RPBE//rev-vdW-DF2 gives the elementary step Mo(CO)6* + * → Mo(CO)5* + CO* on Mo(110) (remark: the top lies below the separated reactants or products) an activation energy (Ea) relative to the adsorbed reactant state of -0.08 eV and an ETS − E(gas-phase reactant) of -2.14 eV.
rev-vdW-DF2 predicts that the loss of one H atom from adsorbed HN(CH3)2 to the Ru(0001) surface, leaving CH3NHCH2* and H* (remark: this method missed its lab check) has an activation energy (Ea) relative to the adsorbed reactant state of 0.64 eV and an ETS − E(gas-phase reactant) of -0.78 eV.
RPBE//rev-vdW-DF2 predicts that the reaction Al(N(CH3)2)2(MeCp)* → Al(N(CH3)2)2* + (MeCp)* on Al/Sc-terminated Al3Sc(111) has an activation energy (Ea) relative to the adsorbed reactant state of 0.21 eV and an ETS − E(gas-phase reactant) of 0.11 eV.
r²SCAN+rVV10//rev-vdW-DF2 predicts that the reaction AlH2(hfac)* → AlH2* + hfac* on Al-terminated θ-CuAl2(001) (hfac: hexafluoroacetylacetonate) (remark: the same calculation in rev-vdW-DF2 missed its lab check; DFT didn't follow the whole path) has an activation energy (Ea) relative to the adsorbed reactant state of 0.89 eV and an ETS − E(gas-phase reactant) of -2.14 eV.
optB88-vdW//rev-vdW-DF2 predicts that the splitting of RuH2(PF3)3* into RuH2(PF3)2* and PF3* on the RuAl(100) surface with aluminum as the outermost layer (remark: the same calculation in rev-vdW-DF2 missed its lab check) has an activation energy (Ea) relative to the adsorbed reactant state of 0.38 eV.
rev-vdW-DF2 predicts that the elementary step CCHCCHCO* + * → CHCCHC* + CO* on Rh(111) (remark: this method missed its lab check) has an activation energy (Ea) relative to the adsorbed reactant state of 0.84 eV.
rev-vdW-DF2 predicts that the loss of one O atom from adsorbed CH3CO to the Ir(211) surface, leaving CH3C* and O* (remark: this method missed its lab check) has an activation energy (Ea) relative to the adsorbed reactant state of 1.24 eV.
rev-vdW-DF2 predicts that the breakup of surface-bound CH2NH into surface-bound CH2N and H fragments on (021)-oriented, Si-terminated C49 TiSi2 (crystal axes chosen so that a < c < b) (remark: this method missed its lab check; the surface itself rearranges) has an activation energy (Ea) relative to the adsorbed reactant state of 0.85 eV.
r²SCAN+rVV10//rev-vdW-DF2 gives the reaction SiF* → F* + Si* on Ni-terminated δ-Ni2Si(100) (axes b < a < c) (remark: the same calculation in rev-vdW-DF2 missed its lab check) an activation energy (Ea) relative to the adsorbed reactant state of 0.99 eV.
RPBE//rev-vdW-DF2 predicts that the reaction TiH(N(CH3)2)2Cl* → Ti(N(CH3)2)2Cl* + H* on Al-terminated γ-TiAl(110) has an activation energy (Ea) relative to the adsorbed reactant state of 0.29 eV.
RPBE//rev-vdW-DF2 predicts that the elementary step *Al(N(CH3)2)(acac) → *Al(N(CH3)2) + *acac on the Al/Co termination of CoAl(110) (acac: acetylacetonate) (remark: DFT didn't follow the whole path) has an activation energy (Ea) relative to the adsorbed reactant state of 1.61 eV.
r²SCAN+rVV10//rev-vdW-DF2 predicts that O atom transfer from adsorbed MoOBr2 to the Si-terminated (112) surface of tetragonal MoSi2, leaving MoBr2* (remark: the same calculation in rev-vdW-DF2 missed its lab check) has an activation energy (Ea) relative to the adsorbed reactant state of 0.36 eV.
RPBE//rev-vdW-DF2 gives the process Ti(NH)F2(a) → Ti(HF)NF(a) at the N/Ti-terminated TiN(100) surface an activation energy (Ea) relative to the adsorbed reactant state of 2.84 eV.
optB88-vdW//rev-vdW-DF2 predicts that surface decomposition of CH3N(CH3)CH2CH2NCH3* to CH3N(CH3)CH2CH2NCH2* + H* on the Si termination of CoSi2(111) (remark: the same calculation in rev-vdW-DF2 missed its lab check) has an activation energy (Ea) relative to the adsorbed reactant state of 1.32 eV.
RPBE//rev-vdW-DF2 predicts that decomposition of adsorbed CHC to adsorbed CH and adsorbed atomic carbon on Al/Ni-terminated NiAl(110) (remark: the saddle has no imaginary mode on a rigid slab) has an activation energy (Ea) relative to the adsorbed reactant state of 1.51 eV.
RPBE//rev-vdW-DF2 predicts that the reaction CH3CHCHC* → CH3CCHC* + H* on Ni/Si-terminated NiSi(111) has an activation energy (Ea) relative to the adsorbed reactant state of 0.84 eV.
rev-vdW-DF2 predicts that the dissociation of SiHBr3* into SiBr3* and H* on the Si-terminated TiSi(210) surface (lattice parameters b < c < a) (remark: this method missed its lab check; it probably has a faster way to split) has an activation energy (Ea) relative to the adsorbed reactant state of 0.01 eV and an ETS − E(gas-phase reactant) of -1.79 eV.
optB88-vdW//rev-vdW-DF2 gives the formation of MoO2(HCl)N* from MoO2(NH)Cl* on the Mo/N-terminated (001) surface of β-Mo2N (remark: the same calculation in rev-vdW-DF2 missed its lab check; the program warned about an electronic state) an activation energy (Ea) relative to the adsorbed reactant state of 2.36 eV.
r²SCAN+rVV10//rev-vdW-DF2 gives the loss of one H atom from adsorbed SiH(CH3)2 to the Cu(111) surface, leaving Si(CH3)2* and H* (remark: the same calculation in rev-vdW-DF2 missed its lab check) an activation energy (Ea) relative to the adsorbed reactant state of 0.33 eV.